r2SCAN run on Al5W (space group P6_322), defect formed when C substituted on the W site rearranges (remark: not checked against measurements; a host atom left its site as it relaxed) finished: ΔE_f relative to the most stable C site (Al-rich limit set by E_f = 0 for a native defect) = 0.01 eV, ΔE_f relative to the most stable C site (W-rich limit set by E_f = 0 for a native defect) = 2.67 eV, defect formation energy relative to the lowest-energy C site, with chemical potentials halfway between their extremes = 1.34 eV
PBEsol run on YSi (space group Cmcm), yttrium vacancy next to carbon in an interstitial position (V_Y–C_i), in a hole beside the vacant site (remark: not checked against measurements; probably only metastable against splitting into two defects) finished: ΔE_f relative to the most stable C site (Y-rich limit set by E_f = 0 for a native defect) = 6.00 eV, ΔE_f relative to the most stable C site (Si-rich limit set by E_f = 0 for a native defect) = 1.43 eV, defect formation energy relative to the lowest-energy C site, with chemical potentials halfway between their extremes = 3.22 eV